Calculated properties

According to optB88-vdW//rev-vdW-DF2, the reaction chd* → cyclo[CH2CHCHCHCHCH]* + H* on Mo(110) precovered with 5.3 I per nm² (1.12 nm² cell, chd: 1,3-cyclohexadiene) (remark: the same calculation in rev-vdW-DF2 missed its lab check on clean surfaces' barriers; the layer rearranges into a higher form than its reference, and a lower one may exist; any barrier to entering the layer is left out) has a transition-state level on the energy profile, with the gas-phase reactant as zero of -0.02 eV. At the GGA-PBEsol level, the band of the symmetric Al-C stretch of CH3 bonded to Al (one mode per cell) at the reacting site after the step Hf-O-H* + AlMe3 → Hf-O-AlMe2* + CH4 (earlier: HfCl4 binds at O-H and loses Cl as HCl, then H2O replaces the grafted group's Cl with OH, releasing HCl (three times)) on SiO2(101) (α-cristobalite, 4.9 single silanols/nm²) (cell area 1.6 nm²) (remark: not checked against measurements; the product may have lower forms) shows an absolute IR intensity A per cell (E-field perpendicular to the surface) of 4.6 km/mol. According to RPBE//rev-vdW-DF2, the dissociation of adsorbed NH into adsorbed H and N on NH-covered Ru(10-15) (precoverage 8.9 nm⁻²) (surface cell area 1.35 nm²) (remark: not checked against measurements; the layer rearranges into a higher form than its reference, and a lower one may exist) has a reaction energy with each species adsorbed separately of 0.02 eV. At the LDA level, wurtzite GaN with Li on 16.7% of the cation sites and Nb on 16.7% of the cation sites (stress-free, one quasi-random Ga32Li8Nb8N48 cell, uniform polarization reversal through the layered hexagonal structure) (remark: not checked against measurements; a structure has almost no gap, so the k-mesh may be too coarse) shows an activation barrier for ferroelectric switching of 160.0 meV per formula unit and an energy of the switched state referenced to the as-built state, dopants staying on the same sites of -37.1 meV per formula unit. According to G0W0@ωB97X-D3(BJ)//ωB97X-D3(BJ), gaseous As(iPr)Cl2 (name: dichloro(isopropyl)arsine) has an E_B of occupied level 7 (numbered from the HOMO, degenerate levels grouped) of 13.9 eV, an E_B of occupied level 8 (numbered from the HOMO, degenerate levels grouped) of 14.2 eV, an E_B of occupied level 9 (numbered from the HOMO, degenerate levels grouped) of 14.8 eV, an E_B of occupied level 10 (numbered from the HOMO, degenerate levels grouped) of 15.5 eV, an E_B of occupied level 11 (numbered from the HOMO, degenerate levels grouped) of 16.1 eV and an E_B of occupied level 12 (numbered from the HOMO, degenerate levels grouped) of 18.5 eV. At the r2SCAN on HSE06 geometries level, S on N's site next to interstitial H in BN in F-43m (charge +1, spin 1/2, about Cs symmetry, nucleus: B with 3 N at 1.52 to 1.54 Å and 1 S at 1.78 Å, 2.57 Å from the atom with the most spin) (remark: this charge is never the stable one) shows a nuclear quadrupole coupling constant of ¹¹B of 0.94 MHz and a N↑ − N↓ in the atom's Voronoi cell of 0.030 electrons. At the HSE06 level, an O substitutional on N next to a Zr substitutional on Al (ON–ZrAl) in w-AlN (charge +1, spin 1/2, about Cs symmetry, nucleus: Al with 4 N at 1.86 to 1.93 Å, 2.95 Å from the atom with the most spin, mean of 2 alike) (remark: the isotropic part lacks core polarization) shows a ²⁷Al isotropic hyperfine coupling constant of 6.12 MHz and a ²⁷Al anisotropic hyperfine constant b (A∥ = a + 2b) of -0.45 MHz. At the collision-limit rate theory on r2SCAN-D4//ωB97X-D3(BJ) level, the gas-phase protolysis Cu(hfac)(cod) + CH3OH → Cu(CH3O)(cod) + Hhfac (Hhfac: hexafluoroacetylacetone (enol), cod: 1,5-cyclooctadiene, hfac: hexafluoroacetylacetonate) (remark: the same calculation in ωB97M-V missed its lab check on rates; no saddle was found, and the real rate may be far lower) shows a log10 of an upper bound on the high-pressure-limit rate coefficient in cm³ molecule⁻¹ s⁻¹ at 100 °C of -28.6, a log10 of an upper bound on the high-pressure-limit rate coefficient in cm³ molecule⁻¹ s⁻¹ at 200 °C of -24.2, a log10 of an upper bound on the high-pressure-limit rate coefficient in cm³ molecule⁻¹ s⁻¹ at 300 °C of -21.3 and a log10 of an upper bound on the high-pressure-limit rate coefficient in cm³ molecule⁻¹ s⁻¹ at 400 °C of -19.3. According to r2SCAN+rVV10, the reaction Ta-O + HBr → Ta-Br + H-O of one molecule with one Ta-O bond in Ta2O5 glass (at a typical Ta–O–Ta linkage of 141°, breaking bond 1.81 Å, target Ta bonded to 5 O, leaving O to 2 Ta) (remark: a learned potential made the glass) has a calculated Γ-point band gap of the cell before the molecule is introduced of 3.70 eV. At the HSE06 level, C substituting for O near the a-Al2O3/a-InGaZn4O7 interface (0.3 angstroms inside the Al2O3 (amorphous) from interface 1) (remark: one site in one model; one charge is only metastable; includes a wider rearrangement of the stack; this method missed its lab check) shows a thermodynamic charge-state transition energy (+2/+1) measured from the valence band top of amorphous InGaZn4O7 of 3.10 eV, a thermodynamic charge-state transition energy (+2/0) measured from the valence band top of amorphous InGaZn4O7 of 2.60 eV and a thermodynamic charge-state transition energy (0/-2) measured from the valence band top of amorphous InGaZn4O7 of 2.76 eV. At the ωB97M-V/SMD//B3LYP-D4 level, the intermediate in the aqueous cleavage of the Si-Ge bond of SiH2(GeH3)-GeH3 (a cluster model of SiGe) by water (4 further explicit waters, in pure water, direct path with no adduct; at this point: with the bond broken and a new group on the center) shows an IAO-derived charge of the silicon center of 0.89 e, a charge of the departing Ge atom in the intrinsic atomic orbital basis of -0.33 e and a Wiberg bond index (WBI) for the new Si-O bond of 0.74. At the r2SCAN + one-dimensional multiphonon theory with HSE06 coupling level, a B substitutional on Si next to a Mg substitutional on Si (BSi–MgSi) in 4H-SiC (Si_k–Si_k site pair, M(q = 0) = 3 μ_B, M(q = -1) = 2 μ_B, with the q = -1 state metastable) (remark: the spin is unsure; from an extrapolated curve; near or past the s-wave limit, so it only shows fast capture; such values missed their lab check badly, and real capture can be far faster) shows a direct MPE hole capture cross section at 300 K (initial charge -1) of 4.6e-14 cm². At the r²SCAN level, Au at the Cu(111)/TaN(0001) coincidence interface with Ta-terminated WC-type TaN (solute coverage 1 atom per 0.66 nm², 4:3 coincidence cell, 30° rotation, TaN strained -0.6% and -0.6%) (remark: this method missed its lab check; an idealized interface, with no sites tried inside the TaN; the host has moments that may be an artifact; the conductor would break within itself first) shows a free-surface minus interface segregation energy per solute atom (Rice-Wang, negative = embrittling), with the solute on the Cu fracture surface of -0.60 eV and a change in work of separation per area for cleavage that leaves the solute on copper of -0.14 J m-2. According to PBEsol + harmonic transition-state theory on rescaled r2SCAN geometries and vibrations, Br diffusing interstitially in TiSi in Pnma, no. 62 (Br sitting on an Si site, Si displaced, lowest-diffusivity direction, parallel to [001]) (remark: not checked against measurements; the lowest interstitial has a host atom off its site, which may take a high barrier to reach; in the undisturbed crystal it would dissolve less, bind to vacancies more strongly and perhaps move faster; the small cell strains the interstitial, raising its energy; the small cell strains the saddle, raising its energy; one saddle of the network is mostly a move of host atoms, with an assumed prefactor; most of the impurity would be trapped at vacancies, so a measured diffusivity would be lower; reaching this path from the most stable site may cost more) has a log10 diffusivity (m²/s, T = 100 °C) of -30.4, a log10 diffusivity (m²/s, T = 400 °C) of -19.9, a log10 diffusivity (m²/s, T = 800 °C) of -15.1, a diffusion E_a (local Arrhenius slope, 400 °C) of 1.73 eV and a base-10 logarithm of the Arrhenius prefactor for diffusion in m²/s at 400 °C of -7.0. According to HISS, an O vacancy near the interface of amorphous ZrO2 on amorphous SiO2 (0.3 Å into the amorphous SiO2 from interface 2, at a site bonded to 1 Si + 2 Zr) (remark: one site in one model; one charge is only metastable; includes a wider rearrangement of the stack; the same calculation in HSE06 missed its lab check) has a thermodynamic charge-state transition energy (+2/+1) measured from the valence band top of amorphous ZrO2 of 5.90 eV. According to r²SCAN, a Cu substitutional on Al (CuAl) in YAG (Y3Al5O12) (16a site, CN = 6 (O), d_avg = 1.92 Å) has a Bader charge of the Cu atom in charge state +2 of 1.59 e, a Bader charge of the Cu atom in charge state +1 of 1.56 e, a Bader charge of the Cu atom in charge state 0 of 1.52 e, a Bader charge of the Cu atom in charge state -1 of 1.26 e and a Bader charge of the Cu atom in charge state -2 of 0.76 e. At the r2SCAN with half a core hole level, the mean spectrum of 8 random O atoms in a-InGaZnO (In:Ga:Zn = 2:1:2) (quenched, defect-free, sample ID 5, 1 eV broadening applied, energy calibrant: measured ZnO peak) (remark: such values missed their lab check; a learned potential made the glass) shows a rising-edge energy at 0.25 Mb in the O K-edge absorption spectrum of 531.74 eV, an O K-edge XAS centroid (528–548 eV) of 538.72 eV and a X-ray energy at which the O K-edge absorption has its only peak of 535.8 eV. At the HSE06 level, an Al vacancy near the interface of SiO2 on the polar faces of Al0.25Ga0.75N (0.6 Å into the Al0.25Ga0.75N from interface 1, the metal face, (0001), of Al0.25Ga0.75N against SiO2, at a site bonded to 3 N + 1 O) (remark: one site in one model; the defect moves or rebonds away from this site; includes a wider rearrangement of the stack; not converged with the cell's size; this method missed its lab check; includes rebonding) shows a defect transition level above the valence band of Al0.25Ga0.75N for charge +3 → +2, without lattice relaxation after the transition of 3.13 eV, a Franck-Condon shift in the final state of the +3 → +2 charge transition of 1.97 eV, a defect transition level above the valence band of Al0.25Ga0.75N for charge +2 → +3, without lattice relaxation after the transition of -0.47 eV, a Franck-Condon shift in the final state of the +2 → +3 charge transition of 1.63 eV and a mass-weighted atomic displacement on charge capture or emission, ΔQ (+3/+2) of 6.3 amu^½ Å. At the LAK on r2SCAN geometries level, an O atom (neighbours Ga at 1.82 Å (which has 3 O), Zn at 1.90 Å (4 O), Zn at 1.98 Å (5 O); 5.04 Å from the defect) at an O vacancy (charge +1; the missing O was bonded to 2 Ga and 1 Zn; nearest metals Ga at 1.9 Å, Zn at 2.3 Å, Ga at 2.4 Å, Zn at 3.1 Å and Ga at 3.5 Å) in amorphous In-Ga-Zn oxide (In:Ga:Zn = 1:1:2) (remark: a learned potential made the glass; this form is never the stable one in HSE06) shows an atomic s spin population ρ_s in the PAW sphere of 0.005 electrons and a spin-up minus spin-down p occupancy of the atom's PAW sphere of 0.051 electrons. At the PBEsol on HSE06 geometries level, a Hg substitutional on Sn (HgSn) in rutile SnO2 in P42/mnm, no. 136 (q = 0, S = 1, near-D2h (mmm) point group) shows a total mercury spin population of 0.43 electrons, a total oxygen spin population of 1.55 electrons and a total tin spin population of 0.01 electrons. At the LAK on r2SCAN geometries level, a Ga atom (bonded to 5 O; 2.79 Å from the defect) at an O vacancy with one H 2.7 Å away (charge -1; as H on metal; the missing O was bonded to 1 In and 2 Ga; the metals nearest to the vacant site are Ga at 0.8 Å, In at 2.3 Å, Ga at 2.8 Å, Ga at 3.2 Å and Ga at 3.5 Å) in amorphous In-Ga oxide (In:Ga = 1:2) (remark: such values missed their lab check; a learned potential made the glass; metals trap two of the electrons, and in HSE06 such forms are almost never as stable as charge +1) shows a ⁷¹Ga quadrupole coupling C_Q (eQV_zz/h) of 8.7 MHz. At the harmonic transition-state theory on r2SCAN+rVV10//rev-vdW-DF2 level, the surface step CHCHC(ads) → CHC(ads) + CH(ads) on RuSi(110) (CsCl type, Ru/Si termination) with 14.4 preadsorbed Si per nm² (surface cell area 0.97 nm²) (remark: the same calculation in rev-vdW-DF2 missed its lab check on clean surfaces' barriers; the barrier may be far too high, as the path may not begin at the reactant's lowest pose; the surface itself rearranges) shows a 200 °C forward rate constant, log10(k/s⁻¹) of -9.5, a 300 °C forward rate constant, log10(k/s⁻¹) of -5.6 and a 400 °C forward rate constant, log10(k/s⁻¹) of -2.8. According to LAK on r2SCAN geometries, heavily doped Ge (Fd-3m) with V substituting for 1.56% of the host atoms (6.8×10²⁰ cm⁻³) (regularly spaced neutral dopants, constrained to the pristine r2SCAN cell, no SO coupling, CBM assigned to the L point) (remark: the same calculation in HSE06 missed its lab check) has a calculated shift in band-gap energy when the undoped host is given as many holes, balanced by a uniform negative background charge of 0.003 eV, a blue shift of the absorption edge of the undoped host at the same hole concentration in jellium of 0.581 eV, a Drude effective mass of the pure host with as many valence-band holes on a homogeneous negative background of 0.297 m_0 and a bare plasma energy of the undoped host with the same number of holes in jellium of 1.78 eV. At the r²SCAN level, a Fe substitutional on Ge (FeGe) in rutile GeO2 (μ_tot(q = 0) = 2 μB, μ_tot(q = -1) = 3 μB, q = -1 in a metastable atomic configuration) (remark: a lower electronic state was found; this method missed its lab check) shows a (0/−) CTL above the VBM of 1.66 eV and a (0/−) CTL below the CBM of 0.84 eV. According to rev-vdW-DF2, Ti(CH3)Cl3 adsorbed on Al-terminated Al3Ti(110) precovered with 5.7 C2H5 per nm² (1.4 nm² cell) (remark: an adsorbed state may be short-lived) has a Ti–C bond length in the adsorbate of 2.04 Å, a C–H bond length in the adsorbate of 1.10 Å and a Ti–Cl bond length in the adsorbate of 2.19 Å. At the ωB97M-V/SMD//B3LYP-D4 level, the second transition state in the aqueous cleavage of the Si-O bond of Si(CH3)(OH)2-OSiH3 (a cluster model of a low-k organosilicate) by F⁻ (2 further explicit waters, etchant at 1 mol/L, associative path; at this point: Si-O breaks) shows a Wiberg bond order (WBO) of the silicon–oxygen bond to the leaving group of 0.22, an IAO-derived charge of the silicon center of 1.84 e and a charge of the departing O atom in the intrinsic atomic orbital basis of -1.03 e. According to r2SCAN ΔSCF, the metal atom (of those within 4 Å) whose 1s level changes most at interstitial H (charge +1) in non-crystalline Ga-Zn oxide of metal composition Ga:Zn = 2:1 (remark: not checked against measurements; a learned potential made the glass; without the cell's charged background, about 0.2 eV higher per unit of positive charge; some sites include a lasting rearrangement of the glass) has an avg. ΔBE(Ga 2p) (19 Ga sites, vs. mean Ga BE of the defect-free film) of 0.19 eV, a minimum Ga 2p core-level binding-energy shift over 19 Ga sites (relative to the Ga mean in the defect-free film) of -0.52 eV, a Ga 2p core-level binding energy shift relative to the Ga average in the defect-free film (maximum over 19 sites where the atom is Ga) of 0.73 eV, a Ga 2p BE shift vs. the defect-free film's Ga mean (average of the 14 sites with 4 O as bonded neighbors) of 0.24 eV, a Ga 2p BE shift vs. the defect-free film's Ga mean (average of the 4 sites with 5 O as bonded neighbors) of 0.22 eV and an avg. ΔBE(Zn 2p) (13 Zn sites, vs. mean Zn BE of the defect-free film) of 0.25 eV. According to r2SCAN on HSE06 geometries, a Pd substitutional on Ga (PdGa) in wurtzite GaN (charge -1, spin 1, about Cs symmetry, nucleus: Ga with 4 N at 1.91 to 1.97 Å, 3.2 Å from the atom with the most spin, mean of 2 alike) (remark: the isotropic part lacks core polarization; in a test radical the isotropic part was over 25% off the all-electron value) has an isotropic hyperfine parameter a(⁶⁹Ga) of -16.9 MHz and a dipolar hyperfine coupling T(⁶⁹Ga) (A∥ = A_iso + 2T) of -0.57 MHz. According to r²SCAN, N on C's site with added H near the interface of nitrided SiO2 on the polar faces of 4H-SiC (interface 1 of nitrided SiO2 on Si-face 4H-SiC (0001), 1.4 Å into the 4H-SiC) (remark: one site in one model; its depth differs with its charge; not checked against measurements) has a passivation energy (negative if exothermic) relative to molecular H2, for E_F at the 4H-SiC mid-gap of 0.83 eV. According to rev-vdW-DF2 on r2SCAN+rVV10 geometries, one Ar atom in Ta3N5 glass (most stable location in one simulation box, center-to-nearest-atom distance in undisturbed glass: 2.82 Å, shortest contact: Ar···N 2.90 Å) (remark: not checked against measurements; a learned potential made the glass) has an energy of solution from the gas phase (negative if energetically favourable) of 0.17 eV. At the PW6B95-D3(BJ)//ωB97X-D3(BJ) level, the product complex of the gas-phase ligand exchange TaH2(CH3O)3 + AlH3 → TaH3(CH3O)2 + AlH2(CH3O) (singlet) (remark: not checked against measurements) shows a H(298 K) − ΣH(free reactants, 298 K) of -166.8 kJ/mol. According to a mean-field microkinetic model on RPBE//rev-vdW-DF2 (worse than guessing on published processes), WCl6 + CH3CH2I + H2 thermal ALD of W on an W(110) substrate, reactants dosed in the order listed (doses: 10 Pa for 2 s then 100 Pa for 10 s then 100 Pa for 10 s, with 5 s purges) (remark: this model missed its lab check) has a T_min of the ALD window (scan range 50–400 °C) of 300 °C.